Simulation summary

formula  space group  system  functional  result
AuS  P21/c, #14  -  HSE06  calculated band gap 0.9 eV
Ta8Ru  I4/mmm  -1.5% biaxial strain in the (100) plane  r²SCAN  density of states within about 0.2 eV of the Fermi level 0.912 states/eV per atom; energy relative to the unstrained cell 7.581 meV/atom; mean in-plane stress, positive in tension -4.739 GPa
GeSc4Se7  P-3m1, #164  +1.5% uniaxial strain along [11-20]  r²SCAN+rVV10  volume 24 Å³/atom
MnCo2Ge  Fm-3m, #225  -3% biaxial strain in the (001) plane  PBEsol+DMFT  largest lasting moment of a d shell in the paramagnet 3.274 μB; largest instantaneous moment of a d shell 3.479 μB